First-principles data

- gaseous RuMe2⁻, quartet, anion of: dimethylruthenium: PBE0-D3(BJ)//ωB97X-D3(BJ) (remark: a ground state's spin is unsure) electronic energy of the doublet relative to the quartet 0.12 eV
- gaseous CoCp⁺, quartet, cation of: (cyclopentadienyl)cobalt: r2SCAN-D4//ωB97X-D3(BJ) (remark: the doublet is spin-contaminated, so the true gap may differ much) electronic energy of the doublet relative to the quartet 0.28 eV
- gaseous RhCp(OH2)⁻, quartet, in loosely held pieces, anion of: aqua(cyclopentadienyl)rhodium: B2GP-PLYP-D3(BJ)//ωB97X-D3(BJ) electronic energy of the doublet relative to the quartet 0.37 eV
- gaseous WO(OMe), name: methoxooxotungsten: B2GP-PLYP-D3(BJ)//ωB97X-D3(BJ) (remark: the doublet is spin-contaminated, so the true gap may differ much) electronic energy of the doublet relative to the quartet 0.34 eV
- gaseous RuH2Cl2⁺, quartet, rearranged, cation of: dichlorodihydridoruthenium: r2SCAN-D4//ωB97X-D3(BJ) electronic energy of the doublet relative to the quartet 0.65 eV
- gaseous NbMe2, name: dimethylniobium: r2SCAN-D4//ωB97X-D3(BJ) (remark: the doublet is spin-contaminated, so the true gap may differ much) electronic energy of the doublet relative to the quartet 0.32 eV
- gaseous MnMe(CO)2⁻, quartet, anion of: dicarbonyl(methyl)manganese: B2GP-PLYP-D3(BJ)//ωB97X-D3(BJ) (remark: the doublet is spin-contaminated, so the true gap may differ much) electronic energy of the doublet relative to the quartet 0.20 eV
- gaseous CoCp(N2)⁺, quartet, cation of: (cyclopentadienyl)(dinitrogen)cobalt: r2SCAN-D4//ωB97X-D3(BJ) (remark: the doublet is spin-contaminated, so the true gap may differ much) electronic energy of the doublet relative to the quartet 0.06 eV